Simulation summary

With r2SCAN, we obtain for trigonal HfTi2Zn3 (space group P-3m1) a Fermi-level density of states of 0.24 per eV per atom.
With r2SCAN, we obtain for monoclinic La3Pt3In8 (space group C2/m) a cell volume per atom of 24 Å³ per atom.
Calculations on monoclinic SrGe2Br6 (space group P2_1/c) with HSE06 yield a calculated minimum direct energy gap of 3.79 eV and a calculated band gap with SOC of 3.60 eV.
With r2SCAN, we obtain for tetragonal TaIrAl (space group I4mm) a ⟨ε_2^inter⟩ (800–2500 nm) of 19.
Calculations on 121Sb Mössbauer spectroscopy of orthorhombic KV2SbO8 (space group Pnma) with r2SCAN yield a Sb Mössbauer isomer shift with respect to InSb of 9.00 mm/s, a Sb Mössbauer quadrupole coupling constant e²qQ of -0.39 mm/s, a V_zz(Sb) of 0.89 ×10²¹ V/m² and an asymmetry parameter η of the Sb EFG tensor of 0.08.
With r2SCAN, we obtain for monoclinic Ca3Pd2Au2 (space group C2/m) an ω_p of 4.66 eV, a √⟨v_F²⟩ of 6.97 ×10⁵ m/s, a ρλ of 16.7 ×10⁻¹⁶ Ω m², an ω_p,min of 4.11 eV, a maximum Drude plasma frequency of 5.09 eV and an electrical resistivity times electron mean free path (ρ·λ) for transport along the best axis of 14.2 ×10⁻¹⁶ Ω m².
Calculations on Y2AgSi3 (space group Fmmm) with r2SCAN yield a ⟨ε_2^inter⟩ (800–2500 nm) of 24.
With r2SCAN, we obtain for Ba4Ru3PoO12 (space group C2/m) a m*_DOS (electrons) of 6.7 m0, an effective conduction band density of states (300 K) of 4.4e+20 cm⁻³, a splitting between the lowest CB and the next like-spin CB of 0.00 eV, a hole effective mass m_p* of 11 m0, a m*_DOS,h of 12 m0 and a valence band effective density of states N_v at 300 K of 1e+21 cm⁻³.
Calculations on monoclinic Pm2(CN2)S2 (space group C2/m) with r2SCAN shifted to the HSE06 gap yield a b-axis refractive index at 589 nm of 2.23, a refractive index at 589 nm at 21° to the c axis of 2.29 and an index of refraction at 589 nm along a principal axis tilted 13° from a of 2.63.
Calculations on triclinic Gd(NO3)3·6H2O (space group P-1) with r2SCAN+rVV10 yield a m_e* of 20.00 m0.
With r2SCAN, we obtain for orthorhombic AgCrHfSe4 (space group Imma) a largest sphere-integrated spin magnetic moment of 2.97 μB and an energy of the lowest competing magnetic order relative to the lowest altermagnetic order of -39 meV per magnetic atom.
Calculations on rhombohedral Na3PmCl6 (space group R3) with r2SCAN+rVV10 (remark: 4f levels left out) yield a ΔE_hull of 39 meV atom⁻¹ and a crystallographic density D_x of 2.71 g/cc.
With r2SCAN, we obtain for cubic Ca4Rh7Bi6 (space group Im-3m) an imaginary dielectric function ε_2 (interband only) at 3 eV of 7.6 and an imaginary dielectric function ε_2 (interband only) at 5 eV of 7.7.
Calculations on monoclinic KBaPdF6 (space group Cm) with HSE06 yield a calculated minimum direct energy gap of 2.90 eV.
Calculations on monoclinic C11H13NO (space group P2_1) with HSE06 yield a calculated energy gap of 4.2 eV.
With r2SCAN, we obtain for monoclinic KV3O8 (space group P2_1/m) a m_e* of 3.30 m0.